Task: estimate the PET-MAD-S 1.6 (machine-learned potential) result for ordered Ta₀.₅Nb₀.₅P in P6̄m2, #187.
Answer: bulk modulus 169 GPa

Task: estimate the PET-OMat-S (machine-learned potential) result for Nb3Mo3NiAl in Pmm2.
Answer: bulk modulus 185 GPa

Task: estimate the GGA-PBE result for the Sr-Cd compound SrCd in Pm3̄m, #221.
Answer: bulk modulus 24 GPa

Task: estimate the PW91 result for the Y-Pd-Al-Bi compound Y₄Pd₄AlBi in P4/m, #83.
Answer: bulk modulus 85 GPa

Q: What does SevenNet-0 (machine-learned potential) give for the cobalt nickel fluoride CoNiF₄ in Cmmm, #65?
A: The bulk modulus is 92 GPa.

Q: What does PET-MAD-S 1.6 (machine-learned potential) give for the Sr-Mg-Pb compound SrMg₂Pb in P4/mmm, #123 (remark: doubtful: it relaxed to a cell whose proportions differ from the given one's by over 8%)?
A: The bulk modulus is 28 GPa.

Q: What does PET-OMat-S (machine-learned potential) give for GaAlNP in R3m, #160?
A: The bulk modulus is 107 GPa.

Task: estimate the GGA-PBE result for perovskite SrMoO₃ in Pm3̄m, #221.
Answer: bulk modulus 182 GPa